At the r2SCAN+rVV10 level, HCl on β-Si$_3$N$_4$(0001) (6.0 Si-H/nm², 6.0 NH/nm²) (undissociated, 0.67 molecules/nm²) shows a net atoms-in-molecules (Bader) charge on the adsorbate of -0.09 e and a vacuum level shift upon adsorption of 0.52 eV.